First-principles data

At the DFT (r2SCAN) level, the (101) surface of Mg3Se2S (space group Cc) shows a surface energy of 0.58 J/m².
According to DFT (PBEsol), Zr36Cd18N19 (space group P3m1) has a bulk modulus of 132 GPa.
According to DFT (r2SCAN), Ga2S3 (space group I-42d) has a formation energy of -0.79 eV per atom. In experiments on Ga2S3 (Cc), the formation enthalpy is -122.8 kcal/mol (298 K).
At the DFT (r2SCAN) level, Li8Ti12B32I (space group R-3m) shows a volume of 10.5 Å³ per atom.
According to DFT (r2SCAN), Sr11Ta3O18 (space group P-3) has a formation energy of -3.12 eV per atom.
According to DFT (r2SCAN), a (001)-oriented surface of RhSF (space group P4_2/mmc, #131) has an ionization potential of 4.86 eV.
At the DFT (r2SCAN) level, Ca6MnCu22 (space group Fm-3m, #225) shows a calculated band gap of 0.00 eV.
At the DFT (r2SCAN) level, Ag3Si8H8I3 (space group P321, #150) (remark: with spin-orbit coupling) shows an energy above competing phases of 71 meV/atom.